First-principles data

* SnSi2Ge3 (I-4m2, No. 119), +3% biaxial strain in (001), no Poisson relaxation: DFT (PBEsol) lowest optical phonon at the zone centre (negative if imaginary) 62.86 cm⁻¹
* ZnHgSTe (R3m, No. 160): MACE-MPA-0 (machine-learned potential) lowest optical phonon at the zone centre (negative if imaginary) 28.33 cm⁻¹
* InGa3Se2S2 (P3m1, No. 156), +3% strain along [1-100], no Poisson relaxation: PBE+D3(BJ) lowest optical phonon at the zone centre (negative if imaginary) 17.50 cm⁻¹
* Hg2ZnS3 (P3m1, No. 156): DFT (PBE) lowest optical phonon at the zone centre (negative if imaginary) 23.21 cm⁻¹
* Ga2InN3 (Immm, No. 71), lattice parameters set to Sc2InN3 values: SevenNet-0+D3(BJ) (machine-learned potential) lowest optical phonon at the zone centre (negative if imaginary) -278.6 cm⁻¹
* As2SeTe2, 2D sheet: PET-OMat-S (machine-learned potential) lowest optical phonon at the zone centre (negative if imaginary) 40.25 cm⁻¹
* trigonal GST-225, under biaxial strain of -1.6% in the (0001) plane: DFT (LDA) lowest optical phonon at the zone centre (negative if imaginary) 32.60 cm⁻¹
* Ba2ZrGeO6 (Amm2, No. 38): DFT (PBEsol) lowest optical phonon at the zone centre (negative if imaginary) 92.82 cm⁻¹
* cotunnite (lead(II) chloride): DFT (PBEsol) lowest optical phonon at the zone centre (negative if imaginary) 26.43 cm⁻¹, mean electronic relative permittivity 5.211, long-wavelength refractive index (mean over directions) 2.283; vs lab value: electronic permittivity = 4.5 (square of refractive index), refractive index = 2.217 (cotunnite, at 589 nm)
* Na4B2O5 (C2/c), -1% biaxial strain in the (100) plane: DFT (PBE) lowest optical phonon at the zone centre (negative if imaginary) 81.16 cm⁻¹, mean electronic relative permittivity 2.444, long-wavelength refractive index (mean over directions) 1.563
* HgInGaTe4 (I-4, No. 82), under biaxial strain of +2.25% in the (001) plane: PET-OMAD-S (machine-learned potential) lowest optical phonon at the zone centre (negative if imaginary) 38.58 cm⁻¹
* wurtzite BeTe (P63mc), -0.75% uniaxial strain along [11-20]: DFT (PBEsol) lowest optical phonon at the zone centre (negative if imaginary) 65.30 cm⁻¹, mean electronic relative permittivity 7.506; vs lab value: unstrained BeTe (zinc blende, F-43m): electronic permittivity = 7 (298 K, infrared reflection)
* ScInN2 (C2/m), -1.5% biaxial strain in the (001) plane: PET-MAD-S 1.6 (machine-learned potential) lowest optical phonon at the zone centre (negative if imaginary) 140.3 cm⁻¹
* lead metasilicate (Pm-3m, No. 221): PET-OMAD-S (machine-learned potential) lowest optical phonon at the zone centre (negative if imaginary) 133.9 cm⁻¹
* ThIr2Si2 (P4/nmm), +1.5% biaxial strain in the (001) plane: SevenNet-0 (machine-learned potential) lowest optical phonon at the zone centre (negative if imaginary) 41.58 cm⁻¹
* Y2Ga5N7 (R-3m, No. 166): PET-MAD-S 1.6 (machine-learned potential) lowest optical phonon at the zone centre (negative if imaginary) -72.02 cm⁻¹
* RbSnBr2I (P4/mmm, No. 123): PBE+D3(BJ) lowest optical phonon at the zone centre (negative if imaginary) -30.76 cm⁻¹
* AlBAsSb (R3m, No. 160): PBE+D3(BJ) lowest optical phonon at the zone centre (negative if imaginary) 77.95 cm⁻¹
* W3ReS2Se6 (P3m1, No. 156): GFN1-xTB (tight binding) (remark: doubtful: it relaxed to a cell whose proportions differ from the given one's by over 8%) lowest optical phonon at the zone centre (negative if imaginary) 13.49 cm⁻¹
* W2TiVSe8 (Cmm2, No. 35): PET-OMAD-S (machine-learned potential) lowest optical phonon at the zone centre (negative if imaginary) 27.21 cm⁻¹
* NiAl2 (Immm, No. 71), under biaxial strain of -0.8% in the (001) plane: DFT (r2SCAN) lowest optical phonon at the zone centre (negative if imaginary) 211.0 cm⁻¹
* perite (PbBiO2Cl), under biaxial strain of -3% in the (100) plane: DFT (PBEsol) lowest optical phonon at the zone centre (negative if imaginary) 71.26 cm⁻¹, mean electronic relative permittivity 6.221, long-wavelength refractive index (mean over directions) 2.494
* strontium hydride bromide (P4/nmm, No. 129): PBE+D3(BJ) lowest optical phonon at the zone centre (negative if imaginary) 87.24 cm⁻¹, mean electronic relative permittivity 3.979, long-wavelength refractive index (mean over directions) 1.995, birefringence (extraordinary less ordinary index) 0.010
* CsCl-type TaMo, under biaxial strain of +1% in the (111) plane: EAM (force field) lowest optical phonon at the zone centre (negative if imaginary) 165.3 cm⁻¹